- MnCrNbTi (No. 216): DFT (r2SCAN) local magnetic moment on Ti -0.51 μB, local magnetic moment on Nb -0.48 μB, local magnetic moment on Cr 1.73 μB, local magnetic moment on Mn 1.18 μB
- SrTi2N3 (Immm): DFT (r2SCAN) nearest-neighbour bond length d(Ti–N) 1.95 angstrom, nearest-neighbour bond length d(Sr–N) 2.71 angstrom